Simulation summary

When interstitial Li in α-quartz SiO2 (space group P3221) (charge 0, spin 1/2, about C1 symmetry, nucleus: O with 2 Si at 1.61 to 1.75 Å and 1 Li at 1.86 Å, 1.75 Å from the atom with the most spin) is calculated with DFT-HSE06 (remark: this charge is never the stable one; its structure isn't quite that of the measured centre), the net p spin on the atom (in its PAW sphere) is 0.003 electrons. We ran DFT-HSE06 on Cr on Hf's site in monoclinic HfO2 (space group P21/c) (charge +2, spin 1, about C1 symmetry, nucleus: O with 3 Hf at 2.15 to 2.20 Å and 1 O at 2.38 Å, 2.96 Å from the atom with the most spin) (remark: a lower, rearranged state exists) and found that its net p spin on the atom (in its PAW sphere) is 0.650 electrons. When the B-vacancy pair (BSi–VN) in beta-silicon nitride (space group P63/m, hexagonal) (charge -1, spin 1/2, on the N site with 3 Si at a mean 1.73 Å, about Cs symmetry, nucleus: N with 3 Si at 1.71 to 1.80 Å, 1.8 Å from the atom with the most spin, mean of 2 alike) is calculated with DFT-HSE06 (remark: this charge is never the stable one), the net p spin on the atom (in its PAW sphere) is 0.015 electrons. We ran DFT-HSE06 on the C-O pair (C_Al–O_i) in alpha-alumina (charge +2, spin 1/2, about C1 symmetry, nucleus: O with 1 O at 1.40 Å and 3 Al at 1.93 to 2.09 Å, 3.22 Å from the atom with the most spin) and found that its net p spin on the atom (in its PAW sphere) is 0.023 electrons.